DFT results

rhombohedral S (R-3) by r2SCAN+rVV10 -> absorption edge at α = 10 μm⁻¹ 3.140 eV, reflectance at 589 nm 21.69 %, n at 589 nm 2.743, k (589 nm) 0.001, n at 193 nm 1.437, k (193 nm) 1.256; vs experimental value: S (Fddd): refractive index 2.038 (native sulphur)
La2 Mg1 O6 Pb1 (R-3) by DFT (PBEsol) -> absorption edge at α = 10 μm⁻¹ 3.157 eV, reflectance at 589 nm 17.71 %, n at 589 nm 2.453, k (589 nm) 0.000, n at 193 nm 2.592, k (193 nm) 1.184
C2 Hf1 Si1 (R3m), +2.25% uniaxial strain parallel to [0001] by HSE06 hybrid DFT -> absorption edge at α = 10 μm⁻¹ 2.344 eV, reflectance at 589 nm 31.41 %, n at 589 nm 3.533, k (589 nm) 0.236, n at 193 nm 2.420, k (193 nm) 1.592
Ba3 Lu2 Se6 (I4/mmm) by HSE06 hybrid DFT -> absorption edge at α = 10 μm⁻¹ 3.485 eV, reflectance at 589 nm 17.82 %, n at 589 nm 2.461, k (589 nm) 0.000, n at 193 nm 2.149, k (193 nm) 1.559
S1 Se1 Sn1 Zn1 (P6_3mc) by rev-vdW-DF2 -> absorption edge at α = 10 μm⁻¹ 1.918 eV, reflectance at 589 nm 32.47 %, n at 589 nm 3.466, k (589 nm) 0.765, n at 193 nm 1.861, k (193 nm) 1.967
As4 Ge1 S8 (F-43m) by HSE06 hybrid DFT -> absorption edge at α = 10 μm⁻¹ 2.319 eV, reflectance at 589 nm 34.49 %, n at 589 nm 3.843, k (589 nm) 0.099, n at 193 nm 1.768, k (193 nm) 1.822
pyrite-type ZnO2, +3% uniaxial strain parallel to [110] by HSE06 hybrid DFT -> absorption edge at α = 10 μm⁻¹ 4.741 eV, reflectance at 589 nm 8.953 %, n at 589 nm 1.854, k (589 nm) 0.000, n at 193 nm 2.018, k (193 nm) 0.259
As2 Ba1 Zn2 (P-3m1), ε_biax = -2% in the (0001) plane by TPSSh -> absorption edge at α = 10 μm⁻¹ 1.879 eV, reflectance at 589 nm 39.40 %, n at 589 nm 4.152, k (589 nm) 0.930, n at 193 nm 1.387, k (193 nm) 2.488
Ag1 Au1 Cl4 (C2/m), in the AgAuBr4 lattice by PBE0-1/3 -> absorption edge at α = 10 μm⁻¹ 3.736 eV, reflectance at 589 nm 9.023 %, n at 589 nm 1.859, k (589 nm) 0.000, n at 193 nm 1.777, k (193 nm) 0.571
C1 In2 S1 (I-42d), +3% uniaxial strain parallel to [110] by HSE06 hybrid DFT -> absorption edge at α = 10 μm⁻¹ 3.034 eV, reflectance at 589 nm 22.34 %, n at 589 nm 2.779, k (589 nm) 0.181, n at 193 nm 2.232, k (193 nm) 2.075
O3 Si1 Zn1 (Pnma), in the ZnGeO3 lattice by r2SCAN meta-GGA -> absorption edge at α = 10 μm⁻¹ 5.067 eV, reflectance at 589 nm 10.99 %, n at 589 nm 1.992, k (589 nm) 0.000, n at 193 nm 2.348, k (193 nm) 0.349; vs experimental value: unstrained O3 Si1 Zn1 (amorphous): refractive index 1.65 (at 589 nm)
MgHF (Pmn21) by LAK -> absorption edge at α = 10 μm⁻¹ 6.445 eV, reflectance at 589 nm 4.947 %, n at 589 nm 1.572, k (589 nm) 0.000, n at 193 nm 2.173, k (193 nm) 0.122
I3 Tl1 Zn1 (C2/m) by HSE06 hybrid DFT -> absorption edge at α = 10 μm⁻¹ 4.003 eV, reflectance at 589 nm 15.54 %, n at 589 nm 2.302, k (589 nm) 0.000, n at 193 nm 1.677, k (193 nm) 1.605
β-CuGaO2, -1.6% uniaxial strain parallel to [001] by mBEEF -> absorption edge at α = 10 μm⁻¹ 2.378 eV, reflectance at 589 nm 15.70 %, n at 589 nm 2.226, k (589 nm) 0.394, n at 193 nm 1.889, k (193 nm) 0.691
Ni2 Se3 (Cmcm), in the Pd2Se3 lattice by HSE06 hybrid DFT -> absorption edge at α = 10 μm⁻¹ 1.923 eV, reflectance at 589 nm 43.72 %, n at 589 nm 4.599, k (589 nm) 1.156, n at 193 nm 1.907, k (193 nm) 1.471
Al1 B2 N2 P1 (P3m1) by DFT (PBEsol) -> absorption edge at α = 10 μm⁻¹ 3.533 eV, reflectance at 589 nm 22.77 %, n at 589 nm 2.825, k (589 nm) 0.019, n at 193 nm 3.241, k (193 nm) 1.359
Bi2SeO6 (Cmce), on the lattice of Bi2TeO6 by r2SCAN meta-GGA -> absorption edge at α = 10 μm⁻¹ 1.989 eV, reflectance at 589 nm 24.27 %, n at 589 nm 2.827, k (589 nm) 0.535, n at 193 nm 2.586, k (193 nm) 1.440
Cu2 Se4 Si1 Zn1 (Pmn2_1), P = 1 GPa by HSE06 hybrid DFT -> absorption edge at α = 10 μm⁻¹ 3.272 eV, reflectance at 589 nm 24.46 %, n at 589 nm 2.956, k (589 nm) 0.047, n at 193 nm 2.632, k (193 nm) 1.558
Al1 Cu1 S2 (R3m) by GAM -> absorption edge at α = 10 μm⁻¹ 2.854 eV, reflectance at 589 nm 23.13 %, n at 589 nm 2.846, k (589 nm) 0.137, n at 193 nm 2.693, k (193 nm) 2.099; vs experimental value: Al1 Cu1 S2 (chalcopyrite, I-42d): refractive index 2.4
ordered Ga0.75Al0.25Se0.75S0.25 (P3m1), P = 3 GPa by rev-vdW-DF2 -> absorption edge at α = 10 μm⁻¹ 2.709 eV, reflectance at 589 nm 29.60 %, n at 589 nm 3.385, k (589 nm) 0.067, n at 193 nm 1.987, k (193 nm) 2.449
Al2 O6 Pb1 Sn1 (Amm2) by TASK -> absorption edge at α = 10 μm⁻¹ 3.739 eV, reflectance at 589 nm 12.66 %, n at 589 nm 2.105, k (589 nm) 0.000, n at 193 nm 2.361, k (193 nm) 0.382
Au1 C1 N1 (P6mm) by MGGAC -> absorption edge at α = 10 μm⁻¹ 2.526 eV, reflectance at 589 nm 19.04 %, n at 589 nm 2.548, k (589 nm) 0.011, n at 193 nm 1.938, k (193 nm) 0.834
Bi2 S4 Sr1 (Cmcm) by r2SCAN meta-GGA -> absorption edge at α = 10 μm⁻¹ 2.247 eV, reflectance at 589 nm 37.27 %, n at 589 nm 4.119, n at 193 nm 1.324, k (193 nm) 1.467
Cu2 Se3 Si1 (Cc) by HSE06 hybrid DFT -> absorption edge at α = 10 μm⁻¹ 2.081 eV, reflectance at 589 nm 31.65 %, n at 589 nm 3.496, k (589 nm) 0.497, n at 193 nm 2.330, k (193 nm) 1.505